According to harmonic transition-state theory on rev-vdW-DF2, the reaction MoOCl4* + Si* → MoOCl3* + SiCl* on Mo/Si-terminated tetragonal MoSi2(110) (remark: this method missed its lab check on barriers; the barrier may be too low, as DFT didn't follow the whole path) has a log10 of the forward reaction rate per site in s⁻¹ at unit coverages and 200 °C of 3.2, a log10 of the forward reaction rate per site in s⁻¹ at unit coverages and 300 °C of 4.8, a log10 of the forward reaction rate per site in s⁻¹ at unit coverages and 400 °C of 5.9 and a log10 of the reverse rate constant in s⁻¹ at 300 °C, per site at unit coverages of 1.3. At the harmonic transition-state theory on RPBE//rev-vdW-DF2 level, the elementary step N(CH₃)₂* → CH₃NCH₂* + H* at the N/Ti-terminated (100) surface of TiN (remark: the saddle has no imaginary mode on a rigid slab) shows a 200 °C forward rate constant, log10(k/s⁻¹) of 1.1, a 300 °C forward rate constant, log10(k/s⁻¹) of 3.1, a 400 °C forward rate constant, log10(k/s⁻¹) of 4.4 and a log10 of the reverse rate constant in s⁻¹ at 300 °C, per site at unit coverages of 11.6. According to harmonic transition-state theory on RPBE//rev-vdW-DF2, cyclo[CCCH₂CHCHCHCH₂CH]* + * → cyclo[CCCH₂CHCHCCH₂CH]* + H* over Rh(111) has a 200 °C forward rate constant, log10(k/s⁻¹) of 6.0, a 300 °C forward rate constant, log10(k/s⁻¹) of 7.2, a 400 °C forward rate constant, log10(k/s⁻¹) of 8.1 and a log10 of the reverse rate constant in s⁻¹ at 300 °C, per site at unit coverages of 7.2. At the harmonic transition-state theory on rev-vdW-DF2 level, the elementary step SiF₃N(CH₃)₂* → SiF₂N(CH₃)₂* + F* at the Co/Si-terminated (100) surface of CoSi (remark: this method missed its lab check on barriers) shows a 200 °C forward rate constant, log10(k/s⁻¹) of 4.5, a 300 °C forward rate constant, log10(k/s⁻¹) of 5.8, a 400 °C forward rate constant, log10(k/s⁻¹) of 6.7, a log10 of the reverse rate constant in s⁻¹ at 300 °C, per site at unit coverages of -0.7 and a log10 of the reactive sticking coefficient at 300 °C of -5.1. At the harmonic transition-state theory on optB88-vdW//rev-vdW-DF2 level, the reaction CCHCHCCHC* → CHCCHCHC* + C* on Ru(10-11) (remark: the same calculation in rev-vdW-DF2 missed its lab check on barriers; the barrier may be too low, as DFT didn't follow the whole path) shows a 200 °C forward rate constant, log10(k/s⁻¹) of -0.2, a 300 °C forward rate constant, log10(k/s⁻¹) of 2.2, a 400 °C forward rate constant, log10(k/s⁻¹) of 3.9 and a log10 of the reverse rate constant in s⁻¹ at 300 °C, per site at unit coverages of 1.4. At the harmonic transition-state theory on r2SCAN+rVV10//rev-vdW-DF2 level, the reaction NO* → N* + O* on Mo(111) (remark: the same calculation in rev-vdW-DF2 missed its lab check on barriers) shows a 200 °C forward rate constant, log10(k/s⁻¹) of 11.5, a 300 °C forward rate constant, log10(k/s⁻¹) of 11.7, a 400 °C forward rate constant, log10(k/s⁻¹) of 11.9 and a log10 of the reverse rate constant in s⁻¹ at 300 °C, per site at unit coverages of -13.6. At the harmonic transition-state theory on rev-vdW-DF2 level, the elementary step CH₃NH* → CH₃* + NH* on Ti₅Si₃(0001) with mixed Si/Ti termination (remark: this method missed its lab check on barriers; the program warned about an electronic state) shows a 200 °C forward rate constant, log10(k/s⁻¹) of 5.2, a 300 °C forward rate constant, log10(k/s⁻¹) of 6.7, a 400 °C forward rate constant, log10(k/s⁻¹) of 7.7 and a log10 of the reverse rate constant in s⁻¹ at 300 °C, per site at unit coverages of -11.6. At the harmonic transition-state theory on r2SCAN+rVV10//rev-vdW-DF2 level, the reaction SiCl2* → SiCl* + Cl* on Si-terminated MnP-type RhSi(011) (axes b < a < c) (remark: the same calculation in rev-vdW-DF2 missed its lab check on barriers) shows a 200 °C forward rate constant, log10(k/s⁻¹) of 9.5, a 300 °C forward rate constant, log10(k/s⁻¹) of 10.1, a 400 °C forward rate constant, log10(k/s⁻¹) of 10.5, a log10 of the reverse rate constant in s⁻¹ at 300 °C, per site at unit coverages of 9.6 and a log10 of the reactive sticking coefficient at 300 °C of 0.0. According to harmonic transition-state theory on RPBE//rev-vdW-DF2, the reaction CHCHCHCHCHCHCCH* + O* → CHCHCHCHCHCHCC* + OH* on the Cu(111) surface (remark: close to its periodic image, so may depend on the cell's size) has a log10 of the forward reaction rate per site in s⁻¹ at unit coverages and 200 °C of 6.9, a log10 of the forward reaction rate per site in s⁻¹ at unit coverages and 300 °C of 8.1, a log10 of the forward reaction rate per site in s⁻¹ at unit coverages and 400 °C of 8.9 and a log10 of the reverse rate constant in s⁻¹ at 300 °C, per site at unit coverages of 6.1. According to harmonic transition-state theory on optB88-vdW//rev-vdW-DF2, the reaction CH2C(CH2)N* → CH2CN* + CH2* on Si-terminated CoSi2(111) (remark: the same calculation in rev-vdW-DF2 missed its lab check on barriers) has a 200 °C forward rate constant, log10(k/s⁻¹) of -4.9, a 300 °C forward rate constant, log10(k/s⁻¹) of -1.6, a 400 °C forward rate constant, log10(k/s⁻¹) of 0.7 and a log10 of the reverse rate constant in s⁻¹ at 300 °C, per site at unit coverages of 4.9. According to harmonic transition-state theory on rev-vdW-DF2, scission of CH₃C(N)NC(CH₂)CH₂* into CH₂C(CH₂)NC(CH₂)N* and H* on the (100) face of the δ phase of Ni₂Si terminated by Ni (axes b < a < c) (remark: this method missed its lab check on barriers) has a 200 °C forward rate constant, log10(k/s⁻¹) of 2.2, a 300 °C forward rate constant, log10(k/s⁻¹) of 3.9, a 400 °C forward rate constant, log10(k/s⁻¹) of 5.1 and a log10 of the reverse rate constant in s⁻¹ at 300 °C, per site at unit coverages of 10.5. According to harmonic transition-state theory on r2SCAN+rVV10//rev-vdW-DF2, AlCl₂* + CoCl₂* → AlCl₃* + CoCl* on CoAl(110) (Al/Co termination) (remark: the same calculation in rev-vdW-DF2 missed its lab check on barriers; the energy of spin polarization is rev-vdW-DF2's; the program warned about an electronic state; may be too high, as its change with spin is borrowed; only an estimate, as no saddle converged; the slab's lower magnetic state isn't used) has a log10 of the forward reaction rate per site in s⁻¹ at unit coverages and 200 °C of 7.8, a log10 of the forward reaction rate per site in s⁻¹ at unit coverages and 300 °C of 8.7, a log10 of the forward reaction rate per site in s⁻¹ at unit coverages and 400 °C of 9.3 and a log10 of the reverse rate constant in s⁻¹ at 300 °C, per site at unit coverages of 10.0.